Simulation summary

| compound | space group | theory | result |
|---|---|---|---|
| In2 Ti2 Zn1 | Cmmm, #65 | r2SCAN | net moment 0.0 μB per atom |
| AmIF | P4/nmm | r2SCAN+rVV10 | hole mass (in the ab plane) 34 m_e |
| Y4Rh3Cu | P4/mmm | r2SCAN | volume 20 Å³ per atom |
| C9H4ClNO4 | P2_1/c, #14 | r2SCAN+rVV10 | energy of formation -0.2 eV per atom |